Calculated properties

When Y3Ag3Si2Ge (10-10) in P-62m, #189 (12.1 Å slab) is calculated with r²SCAN, the surface energy γ is 1.6 J/m².

When a neutral Au-on-Bi antisite in AuAgBiSe3 in P21/m (24-atom cell, from the pure elements) is calculated with r²SCAN+rVV10 (remark: doubtful: it includes the strain energy of another functional's geometry), the defect formation enthalpy ΔH_f is 1.6 eV.

We ran r²SCAN+SOC on Ga substituting for Al (site 1 of 3) in Sr4CaAl9 in R-3m (3.7% Ga) and found that its electronic density of states near the Fermi level (within about 0.4 eV) is 0.412 states/eV per atom.

We ran BLYP on the (100) surface of BaSrSi in Pnma (16.8 Å film) and found that its electron affinity χ is 1.6 eV.

When inverse Heusler Fe2CoAl is calculated with PBEsol, the a is 5.627 angstrom.

When Hg(Zn) in Cs4CdZnPb2 in C2/m, #12 (site fraction 1/4) is calculated with r²SCAN+rVV10, the calculated largest spacing between adjacent energy levels near the Fermi level is 0.511 eV and the calculated HOMO-LUMO gap is 0.511 eV.

We ran PET-OMAD-S (machine-learned potential) on Sr5Nb3VO15 in P3m1, #156 (remark: doubtful: the cell and its end members may not have kept one structure) and found that its ΔH_mix relative to Sr5Nb4O15 (P-3m1) and Sr5V4O15 (P-3m1) is -6.368 meV atom⁻¹.

We ran r²SCAN+rVV10 on NiAuSn3 (100) in P21/c, #14 (13.1 Å slab) (remark: doubtful) and found that its electronic density of states near the Fermi level (within about 0.2 eV) is 0.422 states/eV per atom.